First-principles data

Calculations on the band of the Si-H stretch of SiH bonded to three Si (one mode per cell) at the reacting site after the step Cl* + H* → HCl(g) (at two top atoms that face each other across a trough (Ge-Cl and Ge-H)) on otherwise H-terminated Si(110) (1.3 nm² cell) with rev-vdW-DF2 (remark: the product may have lower forms) yield an ω_harm of 2070 1/cm. Calculations on Sc on Si's site next to interstitial O in 4H-SiC (P63mc) (4H polytype, charge 0, spin 1/2, on the quasi-cubic site of Si, about Cs symmetry, nucleus: Si with 4 C at 1.84 to 1.93 Å, 4.8 Å from the atom with the most spin) with r2SCAN on HSE06 geometries (remark: the isotropic part lacks core polarization) yield an isotropic hyperfine interaction with the ²⁹Si nucleus of -8.74 MHz and an axial component b of the ²⁹Si hyperfine tensor (A∥ = a + 2b) of -1.70 MHz. With ωB97M-V//r2SCAN+rVV10, we obtain for the reaction La(PF3)* + 3 Cl* → La vacancy + LaCl3(PF3)(g) at a top La atom (originally bonded to 8 Cl) on LaCl3 (10-10) (1.96 nm² cell) (remark: not checked against measurements) an E_des of the etch product of 5.54 eV. With r2SCAN, we obtain for an O atom (bonded to 1 Ga and 3 Zn; 3.36 Å from the defect) at an O vacancy with one H 4.0 Å away (charge -1; as H on metal; the missing O was bonded to 2 Ga and 2 Zn; the metals nearest to the vacant site are Ga at 1.3 Å, Zn at 1.8 Å, Zn at 2.0 Å, Zn at 3.1 Å and Ga at 3.6 Å) in amorphous In-Ga-Zn-O (In:Ga:Zn = 1:3:6) (remark: such values missed their lab check; a learned potential made the glass; metals trap two of the electrons, and in HSE06 such forms are almost never as stable as charge +1; includes a lasting rearrangement of the glass) a C_Q (e²qQ/h) of ¹⁷O of 2.53 MHz and an EFG tensor asymmetry of 0.75. Calculations on N2O* dissociating to N2* + O* on Ir(111) at 2.5 Me-amd/nm² (1.61 nm² cell, Me-amd: N,N'-dimethylacetamidinate) with harmonic transition-state theory on optB88-vdW//rev-vdW-DF2 (remark: the same calculation in rev-vdW-DF2 missed its lab check on clean surfaces' barriers) yield a log₁₀ of the forward rate constant k_f (s⁻¹) at 200 °C of 13.0, a log₁₀ of the forward rate constant k_f (s⁻¹) at 300 °C of 13.0, a log₁₀ of the forward rate constant k_f (s⁻¹) at 400 °C of 13.1, a log10 of the reverse rate coefficient in s⁻¹ per surface site at 300 °C, for unit coverages of the reacting species of -3.7 and a decadic logarithm of the reactive sticking coefficient at 300 °C in the absence of blocking by the layer of 0.0. With RPBE on r2SCAN geometries, we obtain for W diffusing by the vacancy mechanism in TaN (tantalum nitride) (P-62m, hexagonal) (on Ta's site, paired with a vacancy of Ta, rich limits set by the pure elements or spontaneous vacancies, ignoring other compounds) (remark: the same calculation in r2SCAN missed its lab check; may not be converged with the cell's size; a lower path may be missing; diffusion in real samples may be far faster) an activation energy of diffusion with equilibrium vacancies, Ta-rich of 5.96 eV and an activation energy of diffusion with equilibrium vacancies, N-rich of 3.99 eV. Calculations on a C atom (in a molecule with no bond to the surface; bonded to 3 H and C) of intact adsorbed HexSH on hydroxylated alpha-phase Al2O3 (0001) with 15.3 × 10¹⁴ bridging OH groups per cm² (coverage 0.73 per nm²) with r2SCAN ΔSCF on r2SCAN+rVV10 geometries (remark: its lab check passed, but had no case like this) yield a C 1s core ionization energy (relative to the vacuum level of the surface with no adsorbate, calibrated using one experimental peak) of 289.48 eV. Calculations on a Mn-for-Zr substitution in monoclinic ZrO2 (P21/c, monoclinic) (net spin 3 μB at charge 0 and 4 μB at charge -1) with r2SCAN (remark: this method missed its lab check) yield a (0/-1) defect level above the top of the valence band of 1.79 eV and a (0/-1) defect level below the bottom of the conduction band of 2.37 eV. With r2SCAN on r2SCAN+rVV10 geometries, we obtain for an N atom (bonded to 2 C and Si, and to Zn of the surface; one of 2 alike) of intact adsorbed SiMe2(NMe2)2 on ZnO(0001) (wurtzite, hydroxylated, 5.6 bridging OH/nm²) (coverage 0.92 per nm²) (remark: the slab has an unscreened polarization field; a bond of the surface opens) a Bader atomic charge q(N) in the electronic ground state of -1.39 e, a Bader charge on N in the core-hole state, including the charge of the hole of -1.27 e, an extra electrons in the adsorbate's Bader volumes with the core hole relative to the ground state (overestimate of charge transfer) of 0.22 and a highest minus lowest initial-state N 1s core-level shift (CLS) among like atoms of 0.06 eV. Calculations on a Ge-for-vanadium substitution in V2N (vanadium nitride) (P-31m, trigonal) with r2SCAN yield a net Bader charge of germanium of -0.05 e, a magnetic moment on the Ge atom of 0 μ_B, a relaxation volume of 3.4 Å³, a minimum Ge-N distance of 2.10 Å and a minimum Ge-V distance of 2.61 Å. With optB88-vdW on rev-vdW-DF2 geometries, we obtain for an ordered monolayer of the carboxylic acid C7H5F9O2 (R-COOH → RCOO* + ½ H2, R = 1H,1H,2H,2H-perfluorohexyl) on clean Au(111) (remark: not checked against measurements; without the herringbone reconstruction; a small difference, which magnifies errors) a differential reaction energy per molecule from 2.29 to 2.75 molecules/nm² (negative = favorable) of -0.1 eV and a differential reaction energy per molecule from 2.75 to 3.43 molecules/nm² (negative = favorable) of -0.6 eV. Calculations on an ordered monolayer of the amine C12H27N (R-NH2 → RNH2*, R = dodecyl) on clean Ag(111) (4.63 molecules per nm², 1 per cell) with r2SCAN+rVV10 on rev-vdW-DF2 geometries (remark: this kind of calculation missed its lab check; such changes were mostly too negative) yield a work function change upon coating of -2.47 eV. Calculations on a shorted capacitor of polar (Pca21) Hf0.5Zr0.5O2 (001) between W(110) electrodes (8 cation planes thick, ordered alloy, bcc W strained to fit the film, abrupt single-domain model, polarization counted from cubic fluorite, with Nb in place of the metal of the electrode's first plane at its top interface, polarized toward the top interface) with PBEsol on r2SCAN+rVV10 geometries (remark: the same calculation in HSE06 missed its lab check) yield a conduction-band offset from the electrode Fermi level (P away from the interface) of 1.21 eV, a Φ_n (P pointing toward the interface) of 1.01 eV, a Φ_p (P pointing away from the interface) of 2.84 eV and a hole Schottky barrier height with polarization pointing toward the interface of 3.04 eV. Calculations on the band of the wag of SiH2 bonded to N and O (mixed with the scissor of SiH2 bonded to N and O; one mode per cell) at the reacting site before the step O-H* + O-SiH2(NEt2)* → (O)2SiH2* + HNEt2 (earlier: SiH2(NEt2)2 binds at O-H and loses NEt2 as HNEt2) on a-InGaZnO4 with 6.9 surface OH sites per nm² (1.2 nm² cell) with r2SCAN+rVV10 (remark: not checked against measurements; one small patch, and a learned potential made the glass) yield an infrared intensity per cell for polarization perpendicular to the surface of 0.0 km/mol. Calculations on a Ga atom (bonded to 4 O; 3.42 Å from the defect) at interstitial H (charge +1; as a hydroxyl; nearest metals Ga at 2.5 Å, Ga at 2.6 Å, In at 2.8 Å, Ga at 2.8 Å and In at 2.9 Å) in amorphous In-Ga oxide (In:Ga = 1:5) with HSE06 on r2SCAN geometries (remark: such values missed their lab check; a learned potential made the glass) yield a nuclear quadrupole coupling constant C_Q of ⁷¹Ga of -12.2 MHz. Calculations on the band of the bend of OH bonded to three Mo (the lower in wavenumber of 2 such; one mode per cell) at the reacting site after the step H2O → OH* + H* (H2O dissociates at a bond to H) on clean Mo(110) (1.1 nm² cell) with PBEsol (remark: such values missed their lab check in r2SCAN+rVV10; the product may have lower forms) yield an ω_harm of 552 1/cm. Calculations on gaseous TeOBr2 (name: dibromooxotellurium) with binary-encounter-Bethe (BEB) theory on G0W0 levels//ωB97X-D3(BJ) (remark: this method missed its lab check) yield a peak value of the total electron ionisation cross-section Q_ion of 14.4 Å². With HSE06, we obtain for a native N interstitial complexed with a native N interstitial in AlN (aluminum nitride) (charge +1, spin 1/2, about C1 symmetry, nucleus: N with 2 N at 1.34 to 1.40 Å and 2 Al at 1.81 to 2.28 Å, part of the defect and with the most spin) a smallest-magnitude principal value of the ¹⁴N hyperfine tensor of -3.70 MHz, a ¹⁴N HFC principal value A_ii (second largest in magnitude) of -4.57 MHz, a ¹⁴N hyperfine A-tensor eigenvalue with the largest absolute value of 74.4 MHz and a core-polarization contribution to the ¹⁴N isotropic hyperfine coupling constant of -26.0 MHz. With binary-encounter-Bethe (BEB) theory on G0W0 levels//ωB97X-D3(BJ), we obtain for gaseous ZnMe(O2CH) (name: (formato)(methyl)zinc) (remark: not checked against measurements) an electron energy at the peak of the ionisation cross section of 95 eV. Calculations on a Ga atom (with a share of the trapped electrons; neighbours O at 1.94, 1.95, 1.97 and 2.19 Å; nearest metal In at 2.81 Å; 1.69 Å from the defect) at an O vacancy with one H 2.6 Å away (charge -1; as H on metal; the missing O was bonded to 3 In and 1 Zn; the metals nearest to the vacant site are Ga at 1.7 Å, In at 1.7 Å, In at 2.5 Å, In at 2.9 Å and Zn at 3.2 Å) in amorphous In-Ga-Zn-O (In:Ga:Zn = 4:1:1) with r2SCAN (remark: such values missed their lab check; a learned potential made the glass; metals trap two of the electrons, and in HSE06 such forms are almost never as stable as charge +1; the sign means little, as η is near 1) yield a nuclear quadrupole coupling constant C_Q of ⁷¹Ga of 8.9 MHz and an EFG tensor asymmetry of 0.81. Calculations on the reaction Ni(acac)2* + H* → Ni(acac)* + Hacac* on Ni/Si-terminated NiSi(111) precovered with 2.6 H per nm² (1.54 nm² cell, Hacac: acetylacetone (enol), acac: acetylacetonate) with harmonic transition-state theory on optB88-vdW//rev-vdW-DF2 (remark: the same calculation in rev-vdW-DF2 missed its lab check on clean surfaces' barriers; the layer rearranges into a higher form than its reference, and a lower one may exist; the barrier may be far too high, as the path may not begin at the reactant's lowest pose; only an estimate, as no saddle converged; may be too fast, as any rise to the separated fragments isn't counted) yield a log10 of the forward rate constant in s⁻¹ at 200 °C, per site at unit coverages of -5.2, a log10 of the forward rate constant in s⁻¹ at 300 °C, per site at unit coverages of -2.2 and a log10 of the forward rate constant in s⁻¹ at 400 °C, per site at unit coverages of -0.1. With ωB97M-V//ωB97X-D3(BJ), we obtain for the gas-phase dissociative electron attachment e⁻ + Ru(NH2)(hfac)(CO)2 → Ru(hfac)(CO)2⁻ + NH2 (hfac: hexafluoroacetylacetonato) (remark: not checked against measurements) a thermochemical threshold at 0 K of -0.28 eV. With PBEsol on r2SCAN geometries, we obtain for a Mg-for-Nb substitution in NbSi2 (niobium silicide) (P6222, hexagonal) (remark: not checked against measurements) a heat of solution of magnesium (references: bulk Mg and bulk Nb) of 2.86 eV. Calculations on a Si atom (bonded to 4 O at 1.60 to 1.64 Å; 6.0 Å from the defect's centre; 3.5 Å into the amorphous SiO2 from the interface) at interstitial H (charge +1; 0.1 Å into the amorphous SiO2 from the interface) in a stack of nitrided SiO2 on 4H-SiC(11-20) with PBEsol ΔSCF on HSE06 geometries (remark: atoms' shifts narrowly missed their lab check; one small model of the interface; the frozen core made Si's shifts 12% too large in test molecules; includes this model's interface dipole) yield an E_B(Si 2p) − ⟨E_B⟩(Si 2p inside defect-free 4H-SiC) of 3.06 eV, a Si 2p binding energy shift due to initial-state effects, relative to the line averaged over the 4H-SiC interior before the defect is introduced of 1.53 eV and a total minus initial-state Si 2p core-level shift, both referenced to the mean line inside defect-free 4H-SiC of 1.53 eV. Calculations on the band of the O-H stretch of OH bonded to Si (one mode per cell) at the reacting site after the step O-HfI3* + H2O → O-HfI2(OH)* + HI (earlier: HfI4 binds at O-H and loses I as HI) on α-cristobalite SiO2(101) with 4.9 single silanols per nm² (1.6 nm² cell) with PBEsol (remark: such values missed their lab check in r2SCAN+rVV10; the product may have lower forms) yield an ω_harm of 3623 1/cm. With B2GP-PLYP-D3(BJ)//ωB97X-D3(BJ), we obtain for the gas-phase dissociation VCl3(NHtBu) → VCl2(NHtBu) + Cl (remark: not checked against measurements; spin-contaminated) a bond dissociation energy (BDE) at 0 K of 2.84 eV. With PBEsol ΔSCF on r2SCAN+rVV10 geometries, we obtain for a Ga atom (bonded to 3 C, and to O of the surface) of intact adsorbed GaEt3 on clean MgO(100) surface (coverage 0.71 per nm²) (remark: its lab check passed, but had no case like this; its calibration, in a metal, may not carry over) a Ga 2p3/2 core ionization energy (relative to the vacuum level of the surface with no adsorbate, calibrated using one experimental peak) of 1120.57 eV. Calculations on F on N's site next to Li on Ga's site in wurtzite GaN (P63mc) (charge +1, spin 1/2, about Cs symmetry, nucleus: Ga with 4 N at 1.92 to 1.96 Å, 1.95 Å from the atom with the most spin, mean of 2 alike) with r2SCAN on HSE06 geometries (remark: the isotropic part lacks core polarization; in a test radical the isotropic part was over 25% off the all-electron value) yield a Fermi contact term for ⁶⁹Ga of -90.5 MHz and an axial hyperfine coupling constant b of ⁶⁹Ga (with A∥ = a + 2b) of 1.32 MHz. Calculations on the aqueous reaction Si(NH2)F2-NHSiH3 + H2F3⁻ (Si–N scission, SiN_x cluster model) (3 further explicit waters, etchant at 1 mol/L, associative path) with r2SCAN-D4/SMD//B3LYP-D4 (remark: this method missed its lab check) yield a Gibbs free energy of the reactant complex relative to the separated reactants at 25 °C of 21.9 kJ mol⁻¹, an activation free energy ΔG‡ from the isolated reactants to TS1 at 25 °C (H transfer with formation of the Si-F bond) of 24.4 kJ mol⁻¹, a Gibbs free energy at 25 °C of adduct intermediate Int1 referenced to the infinitely separated reactants of -7.8 kJ mol⁻¹, a Gibbs energy ΔG at 25 °C of transition state 2 (3 hydrogen transfers) referenced to infinitely separated reactants of -2.7 kJ mol⁻¹, a relative Gibbs energy of the adduct INT2 (25 °C, separated reactants as zero) of -49.2 kJ mol⁻¹ and a relative Gibbs energy of the third transition state (Si-O bond formation, 25 °C, separated reactants = 0) of -21.8 kJ mol⁻¹. Calculations on the gas-phase ligand-exchange reaction SnH3(CH3) + SiH4 → SnH4 + SiH3CH3 with r2SCAN-D4//ωB97X-D3(BJ) (remark: not checked against measurements) yield an activation enthalpy ΔH‡ at 298 K for the singlet pathway from isolated reactants of 256.4 kJ mol⁻¹. With optB86b-vdW on r2SCAN geometries, we obtain for a Be-for-Hf substitution in HfN (hafnium nitride) (Fm-3m, cubic) (remark: not checked against measurements) a heat of solution of beryllium (references: bulk Be and bulk Hf) of 2.51 eV. Calculations on the gas-phase TS for protolytic formation of SnBrCl from SnCl2 and HBr with release of HCl (singlet path) with ωB97X-D3(BJ) yield an imag. freq. (abs. value) of 418 1/cm and a sum of Hirshfeld charges on the atoms of the first reactant of -0.01 e.